Computed values

According to PBE, a neutral Zr vacancy in HfZrCN [R3m] (28-atom cell) has an average outward breathing displacement of the defect's nearest neighbours of 0.111 Å and a largest displacement magnitude among host-lattice atoms of 0.130 Å. According to r2SCAN, a neutral missing In atom in NiIn2 [Fm-3m] (24-atom host supercell) has an average outward breathing displacement of the defect's nearest neighbours of 0.072 Å and a largest displacement magnitude among host-lattice atoms of 0.106 Å. At the PBE+D3(BJ) level, a neutral W vacancy (next to 6 S) in WSeS [P-6m2] (24-atom cell) shows an average outward breathing displacement of the defect's nearest neighbours of 0.023 Å and a largest displacement magnitude among host-lattice atoms of 0.081 Å. At the PBE+D3(BJ) level, a neutral Sn vacancy (site 5 of 5) in MgSn5O6 [Cm] (36-atom cell) shows an average outward breathing displacement of the defect's nearest neighbours of 0.192 Å and a largest displacement magnitude among host-lattice atoms of 0.307 Å. At the PBE level, a neutral missing Ge atom (4-fold site) in ordered Ge1.5Si1.5N4 [Imm2] (28-atom host supercell) shows an average outward breathing displacement of the defect's nearest neighbours of 0.235 Å and a largest displacement magnitude among host-lattice atoms of 0.389 Å. According to PBEsol, a neutral C vacancy in Hf2CO [R-3m] (28-atom cell) has an average outward breathing displacement of the defect's nearest neighbours of 0.000 Å and a largest displacement magnitude among host-lattice atoms of 0.126 Å. According to LDA, a neutral missing O atom (site 2 of 2) in Mg2AlNbO6 [R3] (40-atom host supercell) has an average outward breathing displacement of the defect's nearest neighbours of 0.004 Å and a largest displacement magnitude among host-lattice atoms of 0.077 Å. According to PBE+D3(BJ), a neutral missing Te atom (3-fold site) in Sb2STe2 [R3m] (35-atom host supercell) has an average outward breathing displacement of the defect's nearest neighbours of -0.114 Å and a largest displacement magnitude among host-lattice atoms of 0.183 Å. At the PBEsol level, a neutral missing Al atom (site 1 of 3) in ordered Ta0.5Nb0.5Al3 [Cmmm] (32-atom host supercell) shows an average outward breathing displacement of the defect's nearest neighbours of -0.028 Å and a largest displacement magnitude among host-lattice atoms of 0.061 Å. According to PBEsol, a neutral missing Mo atom in MoCr2Si6 [C222] (36-atom host supercell) has an average outward breathing displacement of the defect's nearest neighbours of -0.085 Å and a largest displacement magnitude among host-lattice atoms of 0.129 Å. According to PBE, a neutral Fe-on-La antisite in La2RuFeSi2 [P-4m2] (24-atom cell) has an average outward breathing displacement of the defect's nearest neighbours of -0.023 Å and a largest displacement magnitude among host-lattice atoms of 0.138 Å. At the PBE level, a neutral Sc-on-In antisite in ordered Sc0.5In0.5N [R-3m] (28-atom host supercell) shows an average outward breathing displacement of the defect's nearest neighbours of -0.054 Å and a largest displacement magnitude among host-lattice atoms of 0.062 Å.